## HfAuCu₄ (F-43m, #216), 8 GPa
PET-OMat-S (machine-learned potential) results
frequency of the lowest Γ-point optical mode (negative values denote imaginary frequencies): 108.3 cm^-1

## Zr₆GaGe (P-6m2, #187)
vdW-DF-cx results
atomic volume: 20.0 Å3/atom